First-principles data

Calculations on yttrium osmium silver carbide (Y2OsAgC) [#123] with optB88-vdW yield a lowest ω_opt(Γ) (< 0 if imaginary) of 44.51 cm^-1.